Calculations on GaSb:Ge (F-43m, [Ge] = 1.1×10²¹ cm⁻³, 6.25% of the Ga sublattice) (ordered doping with neutral centers, lattice parameters constrained to undoped r2SCAN+rVV10 values, excluding spin-orbit coupling) with LAK on r²SCAN geometries (remark: the same calculation in HSE06 missed its lab check; the sampled k-points may miss some valleys) yield an absorption-edge blueshift for the pristine host with as many added electrons and a uniform compensating background of 0.605 eV, an optical mass m_opt with the donors replaced by host atoms and jellium at the same free-electron count of 0.211 m₀ and an unscreened plasma energy E_p of the undoped host with an equal conduction-electron density on a uniform positive background of 2.68 eV.
With HSE06 on r²SCAN geometries, we obtain for ZnSe:Al (F-43m, N_Al = 6.9×10²⁰ cm⁻³, 3.12% of Zn sites) (neutral dopants in a periodic supercell, undoped r2SCAN lattice parameters, without SOC) (remark: this method missed its lab check) an increase in the optical gap ΔE_g,opt (undoped host, rigid bands, equal electron density) of 1.325 eV, a rigid-band conductivity effective mass of the pure host at the same free-electron density of 0.370 m₀ and a ħω_p (unscreened, undoped host in the RBA, equal electron density) of 1.60 eV.